Simulation summary

Formula & Symmetry & System & Theory & Remark & Surface energy [J/m2] \\
\hline
η2-AlCu & - & (31$\bar{3}$) face & r2SCAN+rVV10 & - & 1.62 \\
Ba$_{4}$SbAsO & I4mm & (101) face & r2SCAN+rVV10 & - & 0.59 \\
Sb3Te2S2 & C2/m & (001) surface & r2SCAN+rVV10 & perhaps lowered by a distortion & 0.19 \\
CaGeO$_{3}$ perovskite & Pnma & (021) face & r²SCAN & - & 1.28 \\
Ti$_{7}$ZrMg$_{16}$O$_{32}$ & C2 & (10$\bar{1}$) face & r²SCAN & - & 2.03 \\
Na$_{4}$O$_{6}$ & Cc & (02$\bar{2}$1) face & r²SCAN & - & 0.41 \\
BaSe2S & P21 & (001) surface & r²SCAN & - & 0.40 \\
K2CdTe2 & Ibam & (010) surface & r2SCAN+rVV10 & - & 0.22 \\
Sc2Pd5Ge3 & Cmc21 & (010) surface & r²SCAN & - & 1.24 \\
GaCuPd$_{3}$ & Cmmm & (511) face & r²SCAN & - & 1.37 \\
OsZrSi & Pnma & (101) face & r²SCAN & - & 2.14 \\
BeGa2S4 & I-4 & (102) surface & r²SCAN & - & 0.68 \\